First-principles data

Task: estimate the DFT-HSE06 result for Ag3Al [Pmmn].
Answer: E_f -0.06 eV atom⁻¹

Task: estimate the r2SCAN+rVV10 result for WNi4 [Immm] (remark: doubtful: the average over energy may be far from the value at the Fermi level itself, and can even change the other way).
Answer: DOS within ~0.4 eV of EF 1.307 states/eV per atom